Calculated properties

BaAg2MnO4 [I222] / r2SCAN meta-GGA / maximum atom-resolved spin moment: 2.708 Bohr magnetons